Computed values

With r2SCAN+rVV10, we obtain for the band of the O-H stretch of hydrogen-bonded OH bonded to Si (one mode per cell) at the reacting site after the step O-H* + Ru(EtCp)(dmpd) → O-Ru(EtCp)* + Hdmpd (dmpd = 2,4-dimethylpentadienyl) on OH-terminated α-cristobalite SiO₂(101) with 4.9 single Si-OH groups per nm² (1.6 nm² cell) (remark: such values missed their lab check in r2SCAN+rVV10; the product may have lower forms; rough for a hydrogen-bonded group) a Morse-estimated fundamental ν_01 of 3279 1/cm.